Calculated properties

compound, case, method, remark, net spin moment (charge state 0) [μB], intrinsic atomic orbital (IAO) charge of the H atom (charge state 0) [e], "largest Hirshfeld spin of one atom, on H (charge state 0) [μB]"
interstitial H near the interface of nitrided SiO2 on 4H-SiC(11-20), "3.8 Å into the amorphous SiO2 from interface 2, bonded to 1 N at charge +1, bonded to 1 Si at charge -1", HSE, one site in one model, 1, 0.02, 0.77